Computed values

Within r2SCAN, Sc2Ni3Si5 (Cmc21, #36) is found to have an E_form of -0.7 eV per atom. Within r2SCAN, Ir3Ga7 (Im-3m) is found to have a real permittivity ε′ at 633 nm of 0.31 and an imaginary part of the dielectric function at 633 nm of 7.0. CaTaAs2 (R-3m, #166) was studied in r2SCAN, where its ρλ along the worst axis equals 83.6 ×10⁻¹⁶ Ω m². PaPtCu (P63/mmc, #194) was studied in r2SCAN, where its imaginary part of the interband dielectric function at 0.5 eV equals 29, its imaginary part of the interband dielectric function at 0.75 eV equals 34, its imaginary part of the interband dielectric function at 1 eV equals 39, its imaginary part of the interband dielectric function at 1.25 eV equals 38, its imaginary part of the interband dielectric function at 1.5 eV equals 28 and its imaginary part of the interband dielectric function at 2 eV equals 19.